First-principles data

formula, symmetry, functional, optical dielectric constant calculated with r2SCAN
N6WZr3, "Cmc21, orthorhombic", r2SCAN, 8.76